{"formula": "Ba₂BiFeSe₅", "sg": "Pnma", "xc": "r²SCAN+rVV10", "stiffness matrix element C11 [GPa]": 68.4, "stiffness matrix element C12 [GPa]": 19.6, "stiffness matrix element C13 [GPa]": 15.9, "stiffness matrix element C22 [GPa]": 61.3, "stiffness matrix element C23 [GPa]": 32.2, "stiffness matrix element C33 [GPa]": 40.3}
{"formula": "AgZrO(PO₄)", "sg": "C2/c", "xc": "r2SCAN", "stiffness matrix element C44 [GPa]": 7.4, "stiffness matrix element C55 [GPa]": 78.4, "stiffness matrix element C66 [GPa]": 33.9, "stiffness matrix element C15 [GPa]": 27.3, "stiffness matrix element C25 [GPa]": -0.9, "stiffness matrix element C35 [GPa]": -25.1}
{"formula": "Ag₄Te₂SeS₅", "sg": "Amm2", "xc": "r²SCAN+rVV10", "stiffness matrix element C11 [GPa]": 68.7, "stiffness matrix element C12 [GPa]": 7.6, "stiffness matrix element C13 [GPa]": 28.5, "stiffness matrix element C22 [GPa]": 39.5, "stiffness matrix element C23 [GPa]": 8.8, "stiffness matrix element C33 [GPa]": 27.9}
{"formula": "ordered Cd₀.₈Zn₀.₂O", "sg": "R3m", "xc": "r2SCAN", "stiffness matrix element C11 [GPa]": 136, "stiffness matrix element C12 [GPa]": 89.7, "stiffness matrix element C13 [GPa]": 93.3, "stiffness matrix element C33 [GPa]": 184, "stiffness matrix element C44 [GPa]": 12.4, "stiffness matrix element C14 [GPa]": -9.6}
{"formula": "TaNi₄B₂", "sg": "Cmmm", "xc": "r2SCAN", "stiffness matrix element C11 [GPa]": 371, "stiffness matrix element C12 [GPa]": 194, "stiffness matrix element C13 [GPa]": 226, "stiffness matrix element C22 [GPa]": 443, "stiffness matrix element C23 [GPa]": 197, "stiffness matrix element C33 [GPa]": 368}
{"formula": "S", "sg": "C2", "xc": "r²SCAN+rVV10", "stiffness matrix element C44 [GPa]": 5.5, "stiffness matrix element C55 [GPa]": 15.3, "stiffness matrix element C66 [GPa]": 5.1, "stiffness matrix element C15 [GPa]": -5.7, "stiffness matrix element C25 [GPa]": -1.4, "stiffness matrix element C35 [GPa]": -16.4}
{"formula": "SrHfSi3O9", "sg": "P-6c2", "xc": "r2SCAN", "stiffness matrix element C11 [GPa]": 175, "stiffness matrix element C12 [GPa]": 65.4, "stiffness matrix element C13 [GPa]": 84.4, "stiffness matrix element C33 [GPa]": 214, "stiffness matrix element C44 [GPa]": 53.9}
{"formula": "Ba2GaAsO", "sg": "P21/m", "xc": "r²SCAN+rVV10", "stiffness matrix element C46 [GPa]": 6.2}
{"formula": "TiPd8Cu2", "sg": "C2/m", "xc": "r2SCAN", "stiffness matrix element C44 [GPa]": 85.2, "stiffness matrix element C55 [GPa]": 37.1, "stiffness matrix element C66 [GPa]": 88.9, "stiffness matrix element C15 [GPa]": -25.2, "stiffness matrix element C25 [GPa]": 3.7, "stiffness matrix element C35 [GPa]": 18.8}
{"formula": "Er₂MnC₄", "sg": "P1̄", "xc": "r2SCAN", "stiffness matrix element C11 [GPa]": 266, "stiffness matrix element C12 [GPa]": 53.6, "stiffness matrix element C13 [GPa]": 53.8, "stiffness matrix element C22 [GPa]": 216, "stiffness matrix element C23 [GPa]": 142, "stiffness matrix element C33 [GPa]": 242}
{"formula": "Cd₂B₂O₅", "sg": "P1̄", "xc": "r2SCAN", "stiffness matrix element C44 [GPa]": 39.9, "stiffness matrix element C55 [GPa]": 32.6, "stiffness matrix element C66 [GPa]": 32.6, "stiffness matrix element C14 [GPa]": -5.8, "stiffness matrix element C15 [GPa]": 8.2, "stiffness matrix element C16 [GPa]": -7.8}
{"formula": "SrPd₆Ga₄", "sg": "P6̄m2", "xc": "r2SCAN", "stiffness matrix element C11 [GPa]": 187, "stiffness matrix element C12 [GPa]": 99.4, "stiffness matrix element C13 [GPa]": 103, "stiffness matrix element C33 [GPa]": 176, "stiffness matrix element C44 [GPa]": 54.9}